First-principles data

compound & space group & case & functional & remark & result \\
\hline
Al(CH$_{3}$) on Al/Ni-terminated NiAl(110) in the presence of preadsorbed CH (6.4 × 10¹⁴ cm⁻²) & - & 0.94 nm² cell & r2SCAN+rVV10//rev-vdW-DF2 & the same calculation in rev-vdW-DF2 missed its lab check on clean surfaces; the layer has a lower arrangement that the search missed & formation energy (against Al(s), CH4(g) and H2(g)) -0.58 eV; change in adsorption energy from the clean surface (positive if weaker) -0.19 eV \\
NiSi2 & - & (221) surface, fluorite structure, unreconstructed, terrace ending in a whole Si-Ni-Si layer, vicinal to (111), third lowest-energy edge termination in PBEsol at midway chemical potentials, whose least coordinated atom is Si with 4 neighbours, with 1 more Si atom per period than the crystal and its terraces would have & RPBE on rescaled PBEsol geometries & not checked against measurements & work function 4.74 eV \\
nickel monosilicide & No. 62 & MnP-type structure, axes b < a < c, in shear on (010) along [001], other stresses relaxed & r²SCAN & not checked against measurements; not well converged with the k-mesh, so an early peak may not be real & engineering shear strain at the peak stress 11.2 % \\
wurtzite AlN with Ca on 16.7% of the cation sites and Ti on 16.7% of the cation sites & - & stress-free, one quasi-random Al32Ca8Ti8N48 cell, single domain & PBEsol & not checked against measurements & piezoelectric constant e33 1.61 C/m²; piezoelectric constant e31 -0.61 C/m²; piezoelectric constant e15 -0.31 C/m²; piezoelectric constant e31,f of a clamped film -1.43 C/m² \\
cluster of 5 iridium atoms on a silanized, (101)-oriented α-cristobalite SiO$_{2}$ substrate with 2.4 trimethylsilyloxy and 2.4 OH groups per square nanometre & - & lowest flat-lying form & r2SCAN+rVV10 & may include a change of the surface itself; an atom lies within the surface; the flat form isn't level & shortest Ir-Ir distance within the cluster 2.31 Å; shortest distance to a surface H atom 1.72 Å; net Bader charge on the cluster 0.04 e; net Hirshfeld spin moment on the cluster 2.9 μB; adhesion energy against the free cluster frozen in this shape (positive if bound) 2.69 eV \\
CO adsorbed on hydroxylated hexagonal La2O3(0001), with 10.0 OH per nm² & - & coverage 0.83 per nm², intact & rev-vdW-DF2//r2SCAN+rVV10 & not checked against measurements; one of several forms of this termination; the surface is metastable, as it has a lower form & adsorption energy (negative if bound) -0.26 eV \\
tetragonal (P42/nmc) Hf0.5Zr0.5O2 with Sn on 12.5% of the cation sites & - & stress-free, one quasi-random Hf14Zr14Sn4O64 cell & r2SCAN+rVV10 & not checked against measurements & shortest edge of the pseudocubic cell 5.070 Å; middle edge of the pseudocubic cell 5.074 Å; longest edge of the pseudocubic cell 5.240 Å \\
BaSnO$_{3}$ (perovskite) & - & (001) film at +1% biaxial strain, space group Fmmm & PBEsol & not checked against measurements; its symmetry isn't settled; a negative frequency is imaginary & lowest zone-center optical phonon (20-atom cell, no LO-TO splitting) -15 cm-1; highest zone-center optical phonon (20-atom cell, no LO-TO splitting) 717 cm-1 \\
aqueous oxidation of the Si-Si bond of Si(OH)-Si across the dimer of a nine-atom cage cut from Si(100) and capped with H (a cluster model of silicon) by peracetic acid & - & 3 further explicit waters, etchant at 1 mol/L, multistep oxidation & r2SCAN-D4/SMD//B3LYP-D4 & this method missed its lab check; the change with temperature is unreliable & log10 of the Eyring rate per bond in s⁻¹ (80 °C, 1 mol/L of etchant) 2.0 \\
CF$_{3}$CH$_{2}$OH on the hydroxylated (0001) face of alpha-phase Al$_{2}$O$_{3}$ bearing 15.3 bridging OH nm⁻² & - & coverage 0.73 per nm², intact & ωB97M-V//r2SCAN+rVV10 & not checked against measurements & adsorption energy (negative if bound) -0.86 eV \\
Re(0001) with 8.6×10¹⁴ cm⁻² O adsorbed on the terrace & - & etch step *ReO2 + *O → ReO3(g) (the Re is an adatom, and takes O from the terrace), 1.05 nm² cell & transition-state theory on r2SCAN+rVV10 & not checked against measurements; a higher saddle may lie on the way; the products lie above the transition state & log10 of the rate constant of crossing the barrier in s⁻¹ (25 °C) -9.3; log10 of the rate constant of crossing the barrier in s⁻¹ (250 °C) 0.4; log10 of the rate constant of crossing the barrier in s⁻¹ (600 °C) 5.6 \\
gaseous Ir(CO)(PH3)⁺ & - & cation of: carbonyl(phosphine)iridium & ωB97M-V//ωB97X-D3(BJ) & - & ground-state spin multiplicity 1 \\
amorphous InGaZnO4 & - & Zn atom (bonded to 4 O at 1.94 to 2.08 Å), defect-free, quenched sample 3 & r2SCAN with semicore states & such values missed their lab check; a learned potential made the glass & quadrupole coupling C_Q of ⁶⁷Zn 14.5 MHz \\
FSG (SiOF) with 7 at.% F (modeled as Si$_{36}$F$_{8}$O$_{68}$) & - & one NO molecule, at one cell's bottleneck, in a ring of 9 Si and 9 O atoms, centred 1.58 Å from the nearest atom of the undisturbed glass, closest contact N to F 2.38 Å & PBE0-D3(BJ) on r2SCAN+rVV10 geometries & not checked against measurements; the glass is a bond-switching model; the search can miss sites where the gas takes an electron or reacts; a lower path may be missing & barrier to permeation (highest point of the easiest path through the glass, relative to the free gas) 0.77 eV; barrier to diffusion (highest point of the easiest path through the glass, relative to the lowest site) 1.06 eV \\
gas-phase ion-pair dissociation e⁻ + MoFCl$_{5}$ → MoCl$_{5}$⁺ + F⁻ + e⁻ & - & - & r2SCAN-D4//ωB97X-D3(BJ) & not checked against measurements & thermochemical threshold energy at 0 K 8.85 eV \\
hafnium trichloride & No. 193 & - & rev-vdW-DF2 & not checked against measurements; has imaginary modes; open d shells are described poorly without a U & harmonic enthalpy of formation at 298 K (from solid Hf and Cl2 gas at 1 bar) -1.830 eV/atom \\
amorphous Al$_{2}$O$_{3}$/amorphous SiO$_{2}$ heterostructure & - & O atom (bonded to 1 Si at 1.64 Å and 1 Al at 1.68 Å with an angle of 129°; 3.5 Å from the defect's centre; 0.7 Å into the amorphous SiO2 from the interface) at interstitial H (charge +1; 1.5 Å into the amorphous SiO2 from the interface) in a stack & PBEsol ΔSCF on HSE06 geometries & atoms' shifts narrowly missed their lab check; one small model of the interface; includes a wider rearrangement of the stack; includes this model's interface dipole; not converged with the cell's size & core-level O 1s binding-energy shift (relative to the mean line inside the amorphous Al2O3 without the defect) 0.25 eV; initial-state part of the O 1s shift (relative to the mean line inside the amorphous Al2O3 without the defect) -0.02 eV \\
amorphous HfO$_{2}$ surface with an OH density of 6.7 nm⁻² & - & butanal adsorbed, 1.19 nm² cell & rev-vdW-DF2//r2SCAN+rVV10 & not checked against measurements; one patch of a glass that a learned potential made & molecular adsorption energy (negative if bound) -1.01 eV \\
the gas-phase reaction Si(OCH3)3(CH2CH2CH3) + SiH(OSiH3)3 → SiH(OCH3)2(CH2CH2CH3) + Si(OCH3)(OSiH3)3 & - & second reactant: a molecular model of a hydride; surface modeled: silica & ωB97M-V//ωB97X-D3(BJ) & not checked against measurements & activation enthalpy at 298 K (from separated reactants, singlet path) 74.3 kJ/mol \\
pristine W(110) & - & reaction MeSH → CH3S* + H* (by C-H scission; MeSH = methanethiol), 1.13 nm² cell & optB88-vdW//r2SCAN+rVV10 & not checked against measurements & reaction energy (from the separated reactants to the adsorbed products) -1.84 eV \\
a regular Si-Si bond near the interface of SiO2 on Si(001) & - & 0.2 Å into the amorphous SiO2 from interface 2, total charge 0, reaction: Si-Si + HCl → Si-Cl + H-Si & r2SCAN+rVV10 & one path at one site in one model; an end point may not be fully relaxed; more than one step, with one saddle converged; not checked against measurements & energy of the transition state relative to the neutral site alone and HCl in the gas 2.52 eV \\
surface decomposition of CH$_{3}$NCH$_{2}$* to CH$_{3}$NCH* + H* on the Si termination of TiSi$_{2}$(111) in the C54 phase & - & - & RPBE//rev-vdW-DF2 & not checked against measurements & reaction energy (each species adsorbed separately) 0.25 eV \\
β-silicon nitride & - & C–C complex ($\mathrm{C_{N}}$–$\mathrm{C_{Si}}$), charge 0, spin 1/2, on the N site with 3 Si at a mean 1.73 Å, about Cs symmetry & r2SCAN on HSE06 geometries & - & net spin on all the C atoms 0.74 electrons; net spin on all the N atoms 0.23 electrons; net spin on all the Si atoms 0.04 electrons \\
B3-type Al$_{0.75}$Sc$_{0.25}$N with Y at 8.33% cation-site occupancy & - & stress-free, one quasi-random Al32Sc12Y4N48 cell & HSE06 on r2SCAN+rVV10 geometries & not checked against measurements & highest filled level relative to the wurtzite phase's (aligned at the anions) -0.07 eV; lowest empty level relative to the wurtzite phase's (aligned at the anions) -0.75 eV \\